Computed values

AlRbSi [P6_3/mmc]
functional: PET-OMat-S+D3(BJ) (machine-learned potential)
wavenumber of the lowest-lying optical phonon at the Brillouin zone centre (negative if imaginary): 41.99 cm⁻¹
average lattice thermal conductivity at 300 K: 8.910 W/(m·K)
lattice thermal conductivity perpendicular to the c axis at 300 K: 12.14 W/(m·K)
lattice contribution to the c-axis thermal conductivity at 300 K: 2.446 W/(m·K)
mean κ_lat of the monoisotopic crystal at T = 300 K: 9.015 W/(m·K)

As2BaCu2 [P4/nmm], lattice fixed to that of BaCu2Sb2
functional: AM05
computed band-gap energy: 0.00 eV

ordered Mg0.5Cd0.5O [I-42d]
functional: r2SCAN
volumetric mass density: 5.040 g/cm3
avg. NN distance rNN: 2.028 Å
a: 4.865 Å
c-axis lattice parameter: 9.392 Å
closest interatomic contact involving cadmium: 2.212 Å

CsRbKIrBr6 [F-43m]
functional: AM05
heat of formation: -1.18 eV per atom

InAl3B2Sb6 [P3m1]
functional: PBEsol
wavenumber of the lowest-lying optical phonon at the Brillouin zone centre (negative if imaginary): 27.41 cm⁻¹

ordered BeSiAs1.5P0.5 [C2]
functional: PBEsol
volume per atom: 18.1 Å³ per atom

CsO3RbSn2 [R-3m], biaxially strained by -0.8% in the (10-10) plane
functional: HSE06
computed Eg (direct): 1.792 eV
E_strained − E_unstrained: 0.545 meV atom⁻¹
average of the two in-plane principal stresses (tension taken as positive): -0.433 GPa

In2Se4Zn [R3m], lattice fixed to that of ZnIn2S4
functional: SevenNet-l3i5+D3(BJ) (machine-learned potential)
remark: without LO-TO splitting
ω_max(Γ): 277 cm⁻¹

Fe2Hf3Ni [P4/mmm]
functional: MACE-MPA-0 (machine-learned potential)
wavenumber of the lowest-lying optical phonon at the Brillouin zone centre (negative if imaginary): 57.43 cm⁻¹

Al3AsP2 [Imm2]
functional: MS0
heat of formation: -0.75 eV per atom

Hf2N6TaZr3 [R32]
functional: SevenNet-l3i5 (machine-learned potential)
remark: without LO-TO splitting
ω_max(Γ): 716 cm⁻¹

Br5IPtTl2 [I4mm]
functional: r2SCAN
heat of formation: -0.79 eV per atom

GaO6ScZn3 [R3m]
functional: LDA
hole effective mass (harmonic mean over directions): 1.033 m0

AgSnZn [P6_3mc]
functional: r2SCAN
heat of formation: 0.14 eV per atom

NbTiZn2 [P4/mmm]
functional: HSE06
c13: 102.8 GPa
c33: 189.5 GPa
c44: 121.0 GPa
Poisson's ratio (Voigt–Reuss–Hill average): 0.279
polycrystalline longitudinal elastic wave velocity vl: 5.615 km/s
transverse acoustic velocity vT in polycrystalline form: 3.111 km/s

AgInSnO4 [I-4]
functional: r2SCAN
heat of formation: -1.17 eV per atom